Computed values

Crystal & Symmetry & Case & Method & Remark & Result \\
\hline
PdSn & - & (110) film, about 10 Å thick, with Pb for the outermost Sn & r2SCAN meta-GGA & - & DOS within ~0.2 eV of E$_F$ 0.348 states/eV per atom \\
YSc2N & R-3m & (11-20) surface, 9.7 Å film & DFT-LDA & - & DOS within ~0.2 eV of E$_F$ 1.069 states/eV per atom \\
Ti$_3$Sn(100) & I4/mmm & 8.0-Å-thick slab & DFT-LDA & - & DOS within ~0.2 eV of E$_F$ 1.255 states/eV per atom \\
V$_2$WSi$_2$(100) & P4/mbm & 16.1-Å-thick slab & r²SCAN+SOC & - & DOS within ~0.2 eV of E$_F$ 0.690 states/eV per atom \\
Ir$_3$Ni & P4/mmm & - & WC & - & DOS within ~0.2 eV of E$_F$ 1.088 states/eV per atom; average v$_F$ 4.120 10⁵ m/s \\
La5P4Sb & C2/m & (100) surface, 6.2 Å film & vdW-DF-cx & - & DOS within ~0.2 eV of E$_F$ 0.564 states/eV per atom \\
Ag$_4$Cu & - & (001) film, t$_{film}$ ≈ 11 Å, surface ∥ parent {103}_tet, Au replacing the outermost Ag & DFT-LDA & - & DOS within ~0.2 eV of E$_F$ 0.291 states/eV per atom \\
Nb5Mo4 & I4/mmm & (110) surface, 6.8 Å film & DFT (PBEsol) & doubtful & DOS within ~0.2 eV of E$_F$ 1.148 states/eV per atom \\
Fr$_3$As & P6$_3$/mmc & - & DFT (PBEsol) & - & DOS within ~0.2 eV of E$_F$ 0.581 states/eV per atom; stiffness matrix element C11 11.81 GPa; stiffness matrix element C12 13.71 GPa; stiffness matrix element C13 5.13 GPa; stiffness matrix element C33 26.56 GPa; stiffness matrix element C44 3.69 GPa \\
Au3Sn2Ge2 & C2/m & - & HSE06 hybrid DFT & - & DOS within ~0.2 eV of E$_F$ 0.288 states/eV per atom \\
TaNbW6 & Imm2 & (010) surface, 4.5 Å film & HSE06 hybrid DFT & - & DOS within ~0.2 eV of E$_F$ 0.792 states/eV per atom \\
Ca2Au2Zn & P4/mbm & (100) surface, 7.3 Å film & r2SCAN meta-GGA & doubtful & DOS within ~0.2 eV of E$_F$ 0.619 states/eV per atom \\
MgLaAu2Zn2 & P-3m1 & (10-10) surface, t_film = 15.5 Å & TASK & - & DOS within ~0.2 eV of E$_F$ 0.528 states/eV per atom \\
Ta8Sn & I4/mmm & - & DFT (PBEsol) & - & DOS within ~0.2 eV of E$_F$ 1.029 states/eV per atom \\
NaCl-type erbium monosulfide(001) & - & 10.9-Å-thick slab & DFT (PBEsol) & not the ground state; doubtful: the cells may be in different spin or electronic states, so their differences needn't come from the stated change & DOS within ~0.2 eV of E$_F$ 3.381 states/eV per atom \\
BaZn$_2$InSn & P4/nmm & - & HISS & - & DOS within ~0.2 eV of E$_F$ 0.275 states/eV per atom \\